Computed values

wz-GaN:Mg,Ge with 12.5% Mg and 12.5% Ge as percentages of all cation sites, σ = 0, Ga36Mg6Ge6N48 SQS (one configuration), homogeneous P reversal, wurtzite → h-BN-like → inverted wurtzite by DFT-LDA (remark: not checked against measurements) → ferroelectric switching barrier 403.8 meV per formula unit, energy of the polarization-reversed state with respect to the starting state, for a fixed dopant arrangement -0.2 meV per formula unit, Ps = ΔP/2 along the c axis 134.8 μC/cm2
Cr-doped wurtzite GaN with Cr on 16.7% of cation sites, σ = 0, Ga40Cr8N48 SQS (one configuration), homogeneous P reversal, wurtzite → h-BN-like → inverted wurtzite by r2SCAN meta-GGA (remark: not checked against measurements) → ferroelectric switching barrier 345.3 meV per formula unit, energy of the polarization-reversed state with respect to the starting state, for a fixed dopant arrangement 3.7 meV per formula unit, Ps = ΔP/2 along the c axis 129.8 μC/cm2
La- and F-doped o-ZrO2 (Pca2₁), La on 6.25% of cation sites and F on 3.12% of anion sites, zero stress, single Zr30La2O62F2 SQS, homogeneous polarization switching via the tetragonal phase by DFT-LDA (remark: not checked against measurements) → ferroelectric switching barrier 32.7 meV per formula unit, energy of the polarization-reversed state with respect to the starting state, for a fixed dopant arrangement 11.6 meV per formula unit, Ps = ΔP/2 along the c axis 49.9 μC/cm2
Pca21 ZrO2 with Se replacing 3.12% of the anions, stress-free Zr32O62Se2 supercell, uniform polarization switching with interchange of the polar and nonpolar layers by DFT (PBEsol) (remark: not checked against measurements) → ferroelectric switching barrier 87.3 meV per formula unit, energy of the polarization-reversed state with respect to the starting state, for a fixed dopant arrangement 40.7 meV per formula unit, Ps = ΔP/2 along the c axis 58.3 μC/cm2
HfO2 (polar orthorhombic, No. 29) doped with Ca and Nb on 3.12% and 6.25% of the cation sites respectively, zero external stress, single Hf29Nb2CaO64 SQS cell, lowest-lying free (unconstrained) switching path found, 32-f.u. cell by r2SCAN meta-GGA (remark: not checked against measurements) → ferroelectric switching barrier 60.9 meV per formula unit
wurtzite AlN doped with Hf (6.25% of cation sites), charge-compensated by cation vacancies (2.08% of cation sites), uniform switching path through layered-hexagonal, (0001) film, ε_biax = +1%, one quasirandom Al44Hf3N48 cell by DFT (PBEsol) (remark: not checked against measurements) → ferroelectric switching barrier 251.7 meV per formula unit, energy of the polarization-reversed state with respect to the starting state, for a fixed dopant arrangement 1.9 meV per formula unit, Ps = ΔP/2 along the c axis 122.0 μC/cm2
HfO2 (polar orthorhombic, No. 29) doped with Al and V on 6.25% and 6.25% of the cation sites respectively, unstressed, a single quasi-random Hf28Al2V2O64 supercell, uniform P reversal in which polar and spacer layers trade places by DFT-LDA (remark: not checked against measurements) → ferroelectric switching barrier 55.9 meV per formula unit, energy of the polarization-reversed state with respect to the starting state, for a fixed dopant arrangement -5.6 meV per formula unit, Ps = ΔP/2 along the c axis 46.2 μC/cm2
wurtzite GaN with Ca on 8.33% of the cation sites and Nb on 4.17% of the cation sites, stress-free, one quasi-random Ga42Ca4Nb2N48 cell, lowest unconstrained path found for polarization reversal in 48 formula units by r2SCAN+rVV10 (remark: not checked against measurements) → ferroelectric switching barrier 96.9 meV per formula unit
ZrO2 (polar orthorhombic, No. 29) doped with Mg and Ta on 6.25% and 12.5% of the cation sites respectively, 0 GPa, one Zr26Ta4Mg2O64 quasirandom supercell, spatially uniform +P to −P switching, cross-plane oxygen motion through Pbcm by r2SCAN+rVV10 (remark: not checked against measurements) → ferroelectric switching barrier 137.6 meV per formula unit, energy of the polarization-reversed state with respect to the starting state, for a fixed dopant arrangement 4.4 meV per formula unit, Ps = ΔP/2 along the c axis 69.2 μC/cm2
wz-GaN:Mg,Ti with 16.7% Mg and 16.7% Ti as percentages of all cation sites, (0001) film, εxx = εyy = -2%, single SQS cell (Ga32Mg8Ti8N48), lowest unconstrained switching pathway found, 48 f.u. switched by HSE06 on r2SCAN+rVV10 geometries (remark: not checked against measurements) → ferroelectric switching barrier 94.4 meV per formula unit
polar orthorhombic (Pca21) ZrO2 with Al on 6.25% of the cation sites and Ta on 6.25% of the cation sites, (001) film at 0% biaxial strain, one quasi-random Zr28Al2Ta2O64 cell, uniform polarization reversal with the polar and spacer layers swapping roles by DFT-LDA (remark: not checked against measurements) → ferroelectric switching barrier 39.5 meV per formula unit, energy of the polarization-reversed state with respect to the starting state, for a fixed dopant arrangement 8.7 meV per formula unit, Ps = ΔP/2 along the c axis 50.9 μC/cm2
polar o-Hf0.75Zr0.25O2 with 12.5% of the cations replaced by Sc and 3.12% of the O sites left vacant as compensation, 0 GPa, one Hf21Zr7Sc4O62 quasirandom supercell, spatially uniform +P to −P switching, cross-plane oxygen motion through Pbcm by HSE06 on r2SCAN+rVV10 geometries (remark: not checked against measurements) → ferroelectric switching barrier 209.3 meV per formula unit
Mg-doped wurtzite BeO with Mg on 16.7% of cation sites, zero external stress, single Be40Mg8O48 SQS cell, lowest-lying free (unconstrained) switching path found, 48-f.u. cell by DFT (PBEsol) (remark: not checked against measurements) → ferroelectric switching barrier 40.8 meV per formula unit
polar orthorhombic (Pca21) ZrO2 with uncompensated vacancies on 3.12% of the O sites, (111) film at -2% biaxial strain, Zr32O62 cell, uniform polarization reversal through the tetragonal structure by r2SCAN+rVV10 (remark: not checked against measurements) → ferroelectric switching barrier 38.0 meV per formula unit, energy of the polarization-reversed state with respect to the starting state, for a fixed dopant arrangement -2.2 meV per formula unit, Ps = ΔP/2 along the c axis 61.1 μC/cm2, OOP spontaneous polarization 36.5 μC/cm2
polar o-ZrO2 with 6.25% of the cations replaced by Ho and 1.56% of the O sites left vacant as compensation, unstressed, a single quasi-random Zr30Ho2O63 supercell, uniform P reversal in which polar and spacer layers trade places by HSE06 on r2SCAN+rVV10 geometries (remark: not checked against measurements) → ferroelectric switching barrier 32.4 meV per formula unit
ZrO2 in the polar orthorhombic phase (space group Pca2_1, No. 29) with uncompensated V_O on 1.56% of O sites, (111) film, +2% biaxial strain, Zr32O63 supercell, uniform switching with polar and spacer layers exchanging roles by DFT-LDA (remark: not checked against measurements) → ferroelectric switching barrier 29.4 meV per formula unit, energy of the polarization-reversed state with respect to the starting state, for a fixed dopant arrangement 6.8 meV per formula unit, Ps = ΔP/2 along the c axis 52.1 μC/cm2
N,Cl-codoped polar orthorhombic ZrO2 (Pca2_1) with N on 1.56% and Cl on 1.56% of the anion sites, free of stress, Zr32O62NCl per cell, coherent 180° polarization switching through the tetragonal (t) phase by DFT (PBEsol) (remark: not checked against measurements) → ferroelectric switching barrier 46.4 meV per formula unit, energy of the polarization-reversed state with respect to the starting state, for a fixed dopant arrangement 3.3 meV per formula unit, Ps = ΔP/2 along the c axis 53.2 μC/cm2
polar orthorhombic (Pca21) ZrO2 with N on 1.56% of the anion sites and H on 1.56% of the anion sites, stress-free, Zr32O62NH cell, lowest unconstrained path found for polarization reversal in 32 formula units by r2SCAN+rVV10 (remark: not checked against measurements; its saddle is one of uniform reversal) → ferroelectric switching barrier 37.9 meV per formula unit